Calculated properties

r²SCAN + harmonic transition-state theory predicts that B diffusing interstitially in Al3Ti (#139) (fastest diffusion direction, in the (001) plane, p(B2H6) = p(H2) = 1 bar, assuming a dilute solution and no compound formation) (remark: not checked against measurements) has a log₁₀[Φ/(atoms m⁻¹ s⁻¹)] at 100 °C of -3.3.
r2SCAN predicts that low-density amorphous InGaZnO4 (5.24 g/cm³) with one O atom replaced by Cl (O site originally coordinated by two Ga at 1.84 and 1.84 Å and one Zn at 2.04 Å) (remark: a learned potential made the glass; not checked against measurements; one site in one model) has a reaction energy for filling the oxygen vacancy with ½Cl2 (charge state 0 → +1, Fermi level at the CBM, negative if favorable) of -1.88 eV and a reaction energy for filling the oxygen vacancy with ½Cl2 (charge state +2 → +1, Fermi level at the CBM, negative if favorable) of -2.56 eV.
HSE06-D3(BJ)//r²SCAN+rVV10 predicts that H2O adsorbed on a full inhibitor layer of benzenethiol (bound by PhSH + NH2* → C6H5S* + NH3; 3.4 per nm²) on amorphous Si3N4 surface with 4.3 NH2 nm⁻² and 4.3 NH nm⁻² (A = 1.16 nm² per cell) (remark: r2SCAN+rVV10 missed its lab check on layers' densities and losses; one patch of a glass that a learned potential made; the slab has a lower form) has an energy change on adsorption of the intact molecule (negative if bound) of -0.30 eV.
RPBE+D4 predicts that the coincidence interface of Si-terminated CoSi2(111) with two sheets of graphene (3:7 surface unit cell match, twist angle 10.9°, graphene strain 0.1% and 0.1%) (remark: the same calculation in r2SCAN missed its lab check; an idealized interface) has a work of adhesion of the interface of 0.39 J m⁻².
PBEsol ΔSCF on r²SCAN+rVV10 geometries predicts that a C atom (in a molecule with no bond to the surface; bonded to 2 H, C and S) of intact adsorbed HexSH on amorphous SiO2 surface at a coverage of 4.1 OH per nm² (surface coverage 0.69 nm⁻²) (remark: its lab check passed, but had no case like this; one small patch, and a learned potential made the glass; the surface is metastable, as it has a lower form) has a C 1s core-electron binding energy (CEBE) from the adsorbate-free substrate's vacuum level on a scale anchored to one measured line of 291.06 eV.
transition-state theory with Eckart tunneling on PBE0-D3(BJ)//ωB97X-D3(BJ) gives the gas-phase reaction HfCp2Cl2 + SiH(OSiH3)3 → Hf(Si(OSiH3)3)Cp2Cl + HCl (second reactant: a molecular model of a hydride; surface modeled: silica) (remark: not checked against measurements) a log10(k_∞/cm³ molecule⁻¹ s⁻¹) at 100 °C of -41.8, a log10(k_∞/cm³ molecule⁻¹ s⁻¹) at 200 °C of -36.5, a log10(k_∞/cm³ molecule⁻¹ s⁻¹) at 300 °C of -33.0 and a log10(k_∞/cm³ molecule⁻¹ s⁻¹) at 400 °C of -30.5.
LC-ωPBE-D3(BJ)/SMD//B3LYP-D4 with no outer waters and a literature proton hydration energy predicts that the aqueous deprotonation step [Co(C2H5O7P2)(H2O)4]⁻ → [Co(C2H4O7P2)(H2O)4]²⁻ + H⁺ (ligand, in any protonation state: 1-hydroxyethane-1,1-diphosphonate) (remark: the same calculation in ωB97M-V/SMD missed its lab check; the method's mean absolute error on like measurements is 4.1 log units) has an acid dissociation exponent at 25 °C of 11.6.
HSE06 on r²SCAN+rVV10 geometries predicts that a rutile cell of 8 TiO2 formula units in which hafnium replaces 1 of the titanium atoms ((110) film coherently strained to RuO2, space group Cm) (remark: not checked against measurements; for one orientation of the dopants; its symmetry isn't settled) has a calculated bandgap energy of 3.6 eV.
PBE0-D3(BJ)/SMD//B3LYP-D4 gives the formation of SiF(CH3)(OSiH3)2 and SiH3(OH) from Si(CH3)(OSiH3)3 and HF in aqueous solution (un-ionized molecules at 1 M in pure water, without explicit solvation) (remark: checked against only a few measurements; the continuum hydrates HF too weakly) a Δ_rG(25 °C) of -27.9 kJ/mol.
HISS predicts that interstitial Cl in amorphous In-Ga-Zn oxide (In:Ga:Zn = 10:1:1) (at a site where it rests at charge -1 as a chloride ion, with Cl bonded to Zn at 2.37 Å, In at 2.72 Å, Fermi level at the conduction band minimum, against ½Cl2) (remark: a learned potential made the glass; not checked against measurements; one site in one model) has an E_form, charge state -1 of -1.67 eV.
r²SCAN with a full core hole gives an O atom (neighbours In at 2.04 Å (which has 6 O), In at 2.07 Å (6 O), In at 2.12 Å (6 O)) in amorphous In-Ga oxide (In:Ga = 3:1) (defect-free, quenched sample 3, 1 eV broadening, energy scale calibrated to ZnO's measured peak) (remark: not checked against measurements; a learned potential made the glass) an oxygen K-edge photoabsorption cross section at peak 1 of 4 of 0.96 Mb, an O K-edge XAS peak cross-section (peak 2 of 4) of 0.57 Mb, a photoabsorption cross-section σ at the 3rd of 4 O K-edge peaks of 0.67 Mb and an oxygen K-edge X-ray absorption cross section at peak 4 of 4 of 0.74 Mb.
r2SCAN predicts that a Zn atom (bonded to 4 O; 2.60 Å from the defect) at interstitial H (charge -1; as a hydroxyl; nearest metals Zn at 2.4 Å, Ga at 2.5 Å, Zn at 2.6 Å, In at 2.8 Å and In at 3.0 Å) in amorphous 5:1:6 indium-gallium-zinc oxide (remark: such values missed their lab check; a learned potential made the glass; it may ionize in a larger cell; metals trap two of the electrons, and in HSE06 such forms are almost never as stable as charge +1) has a ⁶⁷Zn NQCC (C_Q) of -15.0 MHz and an EFG asymmetry parameter η of 0.58.
rev-vdW-DF2//r²SCAN+rVV10 predicts that the reaction BH3(g) → BH2* + H* (dissociative adsorption) at two neighbouring atoms of a step's edge (bare C and bare C) on 4H-SiC(0001) with single-bilayer steps and hydrogen passivation everywhere but the reaction site (A = 2.62 nm² per surface cell) (remark: not checked against measurements) has an energy of adsorption before reaction, with negative values for bound states of -0.84 eV and a product energy referenced to the separated reactants of -4.45 eV.
optB88-vdW//rev-vdW-DF2 predicts that cyclo[C(CC)CCHCHCHCH] adsorbed on Mo(111) (remark: the same calculation in rev-vdW-DF2 missed its lab check) has a formation energy w.r.t. CH4(g) + H2(g) of 7.17 eV.
ωB97X-D3(BJ) predicts that gaseous TiF2⁻ (doublet, anion of: titanium difluoride) has a zero-point vibrational energy (ZPVE) of 0.073 eV.
r2SCAN gives Sn on Rh's site next to a vacancy of Rh in Rh (Fm-3m) (in the lowest form on its migration path) (remark: the same calculation in PBEsol missed its lab check) a relaxation volume of 0.5 Å^3.
HSE06-D3(BJ) gives the band of the O-H stretch of OH bonded to two Al (the lower in wavenumber of 2 such; one mode per cell) at the reacting site before the step O-H* + SiMe3Cl → O-SiMe3* + HCl on hydroxylated α-Al2O3(0001) surface with 15.3 bridging OH groups per nm² (in-plane cell area of 1.4 nm²) (remark: not checked against measurements) an I_IR per cell (E ⊥ surface) of 10 km/mol.
r²SCAN ΔSCF predicts that O on N's site next to a vacancy of N in wurtzite GaN (P63mc) (charge 0, atom: N with 4 Ga at 1.93 to 1.97 Å, 3.2 Å from the defect) (remark: such values missed their lab check) has a N 1s core-level shift relative to the perfect crystal of -0.30 eV, an initial-state N 1s binding-energy shift with respect to the pristine crystal of -0.19 eV and a ΔE_B(N 1s) due to final-state effects (vs. the pristine host) of -0.11 eV.
PBEsol at r²SCAN's lattice gives a C_i-N_i pair in diamond cubic Si (#227) (charge -1, Cs symmetry, local vibrational mode: the 2nd highest of 6) an ω_harm (64-site cell, 1 k-point) of 998 1/cm.
optB88-vdW//PBE0-D3(BJ) predicts that the gas-phase reaction Si(CH3)3(OCH(CH2N(CH3)2)(CH3)) → CH3CHCHN(CH3)CH3 + Si(CH3)3(OH) (remark: not checked against measurements) has a heat of reaction, ΔH, at 298 K of 33.2 kJ/mol.
r²SCAN+rVV10 gives one Ca atom on suspended single-layer 1H-WS2 with two vertically aligned S vacancies, one per face (remark: not checked against measurements) a ΔE‡ for passage through the sheet, relative to the landing site of 7.25 eV.
scalar-relativistic r²SCAN gives a single gas-phase pair of neutral S and Bi atoms (lowest electronic state found, unrestricted calculation) a N↑ − N↓ at 0.7 Å separation of 1, a N↑ − N↓ at 0.8 Å separation of 1, a N↑ − N↓ at 0.9 Å separation of 1, a N↑ − N↓ at 1 Å separation of 1, a N↑ − N↓ at 1.1 Å separation of 1 and a N↑ − N↓ at 1.2 Å separation of 1.
r²SCAN+rVV10 predicts that a freestanding HfO2 membrane with (100) faces and 8 cation layers, derived from the monoclinic P21/c polymorph (clean surface) (remark: not checked against measurements; the k-mesh can miss a band edge) has an EA (bulk band edge, mean of both faces) of 3.37 eV.
r2SCAN predicts that an H atom (neighbours Ga at 1.61 Å (which has 5 O); nearest O at 2.51 and 2.71 Å) at interstitial H (charge -1; as H on metal; nearest metals Ga at 1.6 Å, Ga at 2.6 Å, Ga at 3.1 Å, Ga at 3.2 Å and Ga at 3.3 Å) in non-crystalline In-Ga oxide of metal composition In:Ga = 1:5 (remark: such values missed their lab check, which had only other elements; a learned potential made the glass; usually not the lowest form at this charge) has a ²H quadrupole coupling constant C_Q of 0.061 MHz and an EFG asymmetry parameter η of 0.07.
PBEsol ΔSCF on r²SCAN+rVV10 geometries predicts that an N atom (in C6H18N3Si; bonded to 2 C and Si, and to Ru of the surface) of reacted SiH(NMe2)3 (split into C6H18N3Si (on Ru) and H (on Ru)) on bare RuAl(110) (coverage 1.00 per nm²) (remark: its lab check passed, but had no case like this; other products may be lower) has a N 1s binding energy (referenced to the Fermi level, calibrated to one measured line) of 398.95 eV.
ωB97X-D3(BJ) gives gaseous SOF2⁺ (doublet, cation of: thionyl fluoride) a Hirshfeld charge of the sulfur atom of 0.82 e, a Hirshfeld charge of the oxygen atom of 0.00 e, a Hirshfeld charge q(F) per atom of 0.09 e, a Hirshfeld atomic spin population of sulfur of 0.40, a Hirshfeld atomic spin population of oxygen of 0.39 and a per-atom F Hirshfeld spin population of 0.10.
rev-vdW-DF2//r²SCAN+rVV10 gives (cyclopentadienyl)tris(dimethylamido)hafnium adsorbed on a full inhibitor layer of pivalic acid (bound by tBuCOOH → C5H9O2* + ½ H2; 3.4 per nm²), less one molecule per cell, on bare Cu(111) (1.48 nm² cell) (remark: not checked against measurements; the inhibitors move aside, over an unknown barrier) an energy change on adsorption of the intact molecule (negative if bound) of -0.93 eV.
PBEsol ΔSCF on r²SCAN+rVV10 geometries predicts that an N atom (bonded to 2 C, and to Ru of the surface) of intact adsorbed pyridine on pristine Ru(0001) (surface coverage 0.99 nm⁻²) (remark: not checked against measurements) has a core-level N 1s binding-energy shift (relative to N bonded to 2 C in gaseous pyridine, after adding the adsorbate-free surface's work function) of -1.26 eV.
CCSD(T)//PBE0-D3(BJ) gives the gas-phase reaction Cd(NEtMe)2 → CdH(NEtMe) + MeN=CHMe (remark: not checked against measurements) a ΔrH(298 K) of 51.3 kJ/mol.
ωB97M-V//ωB97X-D3(BJ) gives the gas-phase EI fragmentation pathway Ge(SiH3)3 + e⁻ → [Ge(SiH3)2]⁺ + SiH3 + 2e⁻ (remark: not checked against measurements) a 0 K thermochemical threshold energy of 10.07 eV.
optB88-vdW//rev-vdW-DF2 gives NbBr4 surface species on a NbSi2(10-12) slab with silicon termination (remark: the same calculation in rev-vdW-DF2 missed its lab check on binding energies) a harmonic-oscillator adsorption free energy at 10 Pa, 200 °C of -1.67 eV, a harmonic-oscillator adsorption free energy at 10 Pa, 300 °C of -1.38 eV and a harmonic-oscillator adsorption free energy at 10 Pa, 400 °C of -1.08 eV.
PBEsol gives Ir ad-cluster of 6 atoms on Ir(111) (most stable structure located, not reacted with the substrate) (remark: the same calculation in r2SCAN+rVV10 missed its lab check; a larger cell may hold a lower, longer shape) an energy to split into supported clusters of 4 and 2 atoms of 2.60 eV.